Computed values

Pd1 Rh4 Ti5 in P4/mmm was studied in PET-MAD-S 1.6 (machine-learned potential), where its elastic stiffness coefficient c44 equals 52.59 GPa, its Poisson's ratio (Voigt–Reuss–Hill average) equals 0.391, its longitudinal sound velocity vl (polycrystalline) equals 4.989 km/s, its transverse acoustic velocity vT in polycrystalline form equals 2.109 km/s and its ΘD (elastic) equals 288.0 K.

Within LDA, Ba1 Cu2 Te2(010) surface in Pnma (film 4.4 angstroms in thickness) (remark: doubtful: it includes the strain energy of another functional's geometry) is found to have a surface energy σ of 0.59 J/m2.

Within LDA, a neutral carbon interstitial in C3 Si5 in P3m1 (32-atom supercell) is found to have a DOS near EF (about ±0.4 eV) of 0.141 states/eV per atom.

Within rVV10, Ni1 Ta1 Te2 in Pmna is found to have a DOS near EF (about ±0.4 eV) of 0.485 states/eV per atom.

C4 Hf1 V3(11-20) surface in R-3m (film 6.0 angstroms in thickness) was studied in PBEsol, where its surface energy σ equals 3.27 J/m2.

Ge substituting for P in Na3InP2O8 in C2/m (1 in 8) was studied in r2SCAN0, where its calculated E_LUMO − E_HOMO equals 3.679 eV, its M_tot per cell equals 1 μB and its maximum spin magnetic moment on a single atom equals 0.795 μB.

Within MS1, an indium dopant on a lead site in Hg1 Pb2 Sr4 in R-3m (1 in every 8 substituted) (remark: doubtful: it includes the strain energy of another functional's geometry) is found to have an energy of substitution of 0.95 eV.

Ni1 Pd5(110) surface in P4/mmm (film 7.7 angstroms in thickness) was studied in HISS, where its magnetization M equals 0.50 μ_B/atom.

Zn4Ga5Al2 in C2/m was studied in r2SCAN (remark: doubtful: it includes the strain energy of another functional's geometry), where its formation energy equals 0.10 eV atom⁻¹.

Mg2 O4 Si1 in P-3m1 was studied in SevenNet-0+D3(BJ) (machine-learned potential), where its bulk modulus equals 113 GPa. Measurements on Mg2 O4 Si1 (forsterite, Pnma) find a bulk modulus of 127.5 GPa (ultrasonic).

Au2 Ba1 Ca1 Sb2 in P-3m1 was studied in r2SCAN, where its lattice parameter along the a axis equals 4.724 Å and its lattice constant c equals 8.738 Å.

bct Sn(001) surface in I4/mmm (film 11.8 angstroms in thickness) was studied in PBEsol (remark: doubtful), where its DOS near EF (about ±0.2 eV) equals 0.618 states/eV per atom.

Be1 Se1 Te2 Zn2(11-20) surface in P3m1 (film 10.2 angstroms in thickness) was studied in PBEsol, where its ionization potential equals 5.37 eV.

Within r2SCAN, F6 Mg2 Pb1(10-11) surface in P-31m (film 10.3 angstroms in thickness) is found to have a surface energy σ of 0.52 J/m2.

Within r2SCAN+SOC, the (10-11) surface of Pt2PdSi4 in R-3m (9.9 Å film) is found to have a work function φ of 4.94 eV.

Within HSE12s, TaNi2Te2 in Pnma is found to have a DOS near EF (about ±0.4 eV) of 0.353 states/eV per atom.